Simulation summary

r²SCAN with HSE06 band edges predicts that Be on B's site in Ba2Ca(BO3)2 [C2/m] (remark: further charges may be stable) has a zero phonon line (electron capture at charge 0) of 4.32 eV, a relaxation energy (electron capture at charge 0) of 1.24 eV, a mean phonon energy (electron capture at charge 0) of 65 meV, a lower bound on the Huang Rhys factor (electron capture at charge 0) of 19.1, a classical barrier to nonradiative capture (electron capture at charge 0) of 1.92 eV and an emission peak if radiative (electron capture at charge 0) of 3.09 eV.

r²SCAN with HSE06 band edges gives the Li_Ca defect in CaSiB2O6 [R-3, No. 148] (remark: further charges may be stable) a zero phonon line (electron capture at charge 0) of 6.04 eV, a relaxation energy (electron capture at charge 0) of 1.52 eV, a mean phonon energy (electron capture at charge 0) of 100 meV, a lower bound on the Huang Rhys factor (electron capture at charge 0) of 15.2, a classical barrier to nonradiative capture (electron capture at charge 0) of 3.35 eV and an emission peak if radiative (electron capture at charge 0) of 4.52 eV.

DD-RSH-CAM gives the La_Li defect in ferroelectric NbLiO3 (remark: further charges may be stable) a zero phonon line (electron capture at charge +3) of 4.54 eV, a relaxation energy (electron capture at charge +3) of 1.76 eV, a mean phonon energy (electron capture at charge +3) of 57 meV, a lower bound on the Huang Rhys factor (electron capture at charge +3) of 31.0, a classical barrier to nonradiative capture (electron capture at charge +3) of 1.09 eV and an emission peak if radiative (electron capture at charge +3) of 2.78 eV.

r²SCAN with HSE06 band edges gives Mg on Ga's site in ZnInGaO4 [Cmcm] (remark: further charges may be stable) a zero phonon line (electron capture at charge 0) of 1.47 eV, a relaxation energy (electron capture at charge 0) of 0.95 eV, a mean phonon energy (electron capture at charge 0) of 46 meV, a lower bound on the Huang Rhys factor (electron capture at charge 0) of 20.7 and a classical barrier to nonradiative capture (electron capture at charge 0) of 0.07 eV.